[r²SCAN+rVV10] Sb_6 on the (101) surface of α-cristobalite SiO₂ bearing 4.9 F atoms per nm², unreacted with the surface (remark: this method missed its lab check; the flat form isn't level): energy of the heaped or upright form less the flat-lying form = -2.00 eV
[DFT (r2SCAN)] amorphous Ga-Zn-O with Ga:Zn = 2:1, O atom (bonded to 3 Ga; 3.03 Å from the defect) at an O vacancy (charge +2; the missing O was bonded to 2 Ga and 2 Zn; nearest metals Ga at 1.8 Å, Zn at 2.3 Å, Zn at 2.6 Å, Ga at 2.6 Å and Zn at 3.0 Å) (remark: not checked against measurements; a learned potential made the glass; includes a lasting rearrangement of the glass; without the cell's charged background, about 0.2 eV higher per unit of positive charge; with the core hole its sign may differ): O 1s BE shift (initial state only) vs. mean O BE of the defect-free film = 0.64 eV, O 1s BE shift (initial state only, same atom, defective minus pristine) = 0.22 eV
[B2GP-PLYP-D3(BJ)//ωB97X-D3(BJ)] the gas-phase dissociation HfBr3 → HfBr2 + Br (remark: not checked against measurements): D_0 = 4.56 eV
[RPBE//rev-vdW-DF2] reaction Ir(acac)* + H* → Ir* + Hacac* on Si-terminated IrSi(011) (axes b < a < c), Hacac: acetylacetone (enol), acac: acetylacetonate: activation barrier from reactants adsorbed at infinite separation = 1.48 eV
[transition-state theory on rev-vdW-DF2//r²SCAN+rVV10] bare TiN(100), reaction [C2H5S]* + MoO2Cl2 → Cl* + [C2H5S]MoO2Cl at a full inhibitor layer of ethanethiol (bound by EtSH → C2H5S* + ½ H2; 5.0 per nm²), 1.78 nm² cell, gas at 10 Pa (remark: not checked against measurements; an upper limit; other bonds change too; with estimated vibrations): log10 of net reaction events per site per second at 250 °C, disregarding competing reactions = 4.2, log10 of net reaction events per site per second at 400 °C, disregarding competing reactions = 4.1, log10 of net reaction events per site per second at 550 °C, disregarding competing reactions = 4.1
[r²SCAN ΔSCF on r²SCAN+rVV10 geometries] bare Rh(111), C atom (bonded to 3 H and Si; C-Si 1.89 Å) of intact adsorbed SiMe3(NHSiMe3), coverage 1.01 per nm² (remark: not checked against measurements; at best metastable, as a reacted form is lower): core-level C 1s binding-energy shift (relative to C bonded to 3 H and Si in gaseous SiMe3(NHSiMe3), after adding the adsorbate-free surface's work function) = -1.06 eV, initial-state part of the C 1s shift (relative to C bonded to 3 H and Si in gaseous SiMe3(NHSiMe3), after adding the adsorbate-free surface's work function) = 1.59 eV, final-state (screening) part of the C 1s shift (relative to C bonded to 3 H and Si in gaseous SiMe3(NHSiMe3), after adding the adsorbate-free surface's work function) = -2.65 eV
[DFT (r2SCAN)] nitrogen substituting for oxygen in amorphous indium gallium zinc oxide (In:Ga:Zn = 1:2:1), charge 0, with N bonded to Ga at 1.91 Å, Zn at 1.97 Å, Zn at 2.00 Å (remark: a learned potential made the glass): net charge on that N (Bader partitioning) = -1.18 e
[LDA on r²SCAN+rVV10 geometries] free-standing rock-salt (Fm-3m) MgO(110) slab with 10 cation layers, 2×2 cell, with 1 H2O taken up on each face per 50 Å² cell (remark: not checked against measurements; sensitive to the arrangement of H): size of the vacuum-level shift from one face to the other = 0.01 eV
[hybrid DFT (HSE06)] monoclinic ZrO₂, Hᵢ, net spin 0 μB at charge +1 and 1 μB at charge 0 (remark: one charge is never the lowest (negative U); such energies were too low in their lab check): vertical optical transition energy for electron ionization at q = 0 = 1.11 eV
[rev-vdW-DF2 with HSE06 band edges] α-Si3N4 (space group P31c), Na on Si's site, on the 6c site with 4 N neighbours at a mean 1.74 Å, with the pure elements as reservoirs (remark: not converged with the cell's size; not checked against measurements): formation energy with the Fermi level at midgap = 5.76 eV, equilibrium charge state for a mid-gap Fermi level = -1 e
[DFT (PBEsol)] tetragonal (P42/nmc) phase of ZrO₂ with cation-site Ta on 12.5% of cation sites and anion-site N on 6.25% of anion sites, stress-free, one quasi-random Zr28Ta4O60N4 cell (remark: not checked against measurements): shortest lattice parameter of the pseudocubic cell = 5.066 Å, intermediate pseudocubic lattice parameter = 5.069 Å, longest edge of the pseudocubic cell = 5.213 Å
[DFT (r2SCAN)] polar orthorhombic (Pca21) HfO2 with Al on 12.5% of the cation sites and F on 6.25% of the anion sites, stress-free, one quasi-random Hf28Al4O60F4 cell (remark: not checked against measurements; a more distorted form of the stress-free polar phase is lower): calculated energy band gap (counting any defect levels) = 5.02 eV